Simulation summary

Q: What does DD-RSH-CAM give for substitutional Se on the O site (Se_O) in monoclinic hafnium oxide (P21/c, monoclinic) (substitutional on Wyckoff letter e (multiplicity 4), CN(Hf) = 3, CN(O) = 1, overall mean neighbour distance 2.19 Å)?
A: The d_NN(Se–O) at q = +6 is 1.70 angstrom, the displacement of Se from the lattice site in charge state +6 is 1.83 angstrom, the d_NN(Se–O) at q = +4 is 1.76 angstrom, the displacement of Se from the lattice site in charge state +4 is 1.84 angstrom, the d_NN(Se–O) at q = +2 is 1.98 angstrom and the displacement of Se from the lattice site in charge state +2 is 1.46 angstrom.